Calculations on a neutral Co vacancy in CoNiPt2 in P4/mmm with DFT (r2SCAN) yield a M_tot(with vacancy) − M_tot(pristine) of -1.76 μB.

Calculations on a neutral Pt vacancy in half-Heusler TiPtSn in F-43m (Pt-rich) with DFT (r2SCAN) yield a ΔE_f of 3.8 eV.

Calculations on Ba3Nb4O12 in P4/mmm with hybrid DFT (HSE06) yield a computed band-gap energy of 0.0 eV.

Calculations on a (10-11) slab of hexagonal rhenium diboride with DFT (r2SCAN) yield an E_surf of 3.9 J/m2.

With r2SCAN+rVV10, we obtain for NiGeSb in P21/c a volumetric mass density of 7.88 g/cm³, a decomposition energy (negative if stable) of 43 meV/atom, a cohesive energy per atom of 4.08 eV atom⁻¹ and a DOS at the Fermi level of 0.17 per eV per atom.

Calculations on a neutral vacancy on the oxygen sublattice (V_O) in Mg2Ni2Ta2O9 in P-3c1 (O-rich) with r2SCAN+U yield a ΔE_f of 6.4 eV.

Calculations on K2UTeO7 in P21/c with r2SCAN+rVV10 yield a heat of formation of -2.3 eV atom⁻¹.

With hybrid DFT (HSE06), we obtain for Cu2Al2Te3Se in C2 a magnetic moment per atom of 0.0 μB per atom.

Calculations on SrPd in Cmcm with DFT (r2SCAN) yield an elongation of the equilibrium morphology of 1, a particle flatness (Wulff model) of 1.451, a surface area fraction of the dominant form on the equilibrium crystal shape of 51 %, a mean specific surface energy of the Wulff polyhedron of 0.60 J/m2, a nanoparticle formation energy (size 5 nm) of -0.464 eV atom⁻¹ and an equilibrium morphology sphericity of 0.87.

With the study of a defect (r2SCAN+rVV10, against HSE06's band edges), we obtain for an aluminum interstitial (Al_i) in Ag2CdSnSe2S2 in C2 a ΔE_f of the defect at midgap under optimal growth conditions for its formation of 2.82 eV and an interstitial formation energy at mid-gap (elemental reference) of -0.04 eV.

With DFT (r2SCAN), we obtain for Cu6ZrO8 in Fm-3m a volumetric mass density of 5.17 g/cm³, a decomposition energy (negative if stable) of 61 meV/atom and a cohesive energy per atom of 4.76 eV atom⁻¹.

With HSEsol, we obtain for SrCd23Be6Se30 in P1 a magnetic moment per atom of 0.0 μB per atom.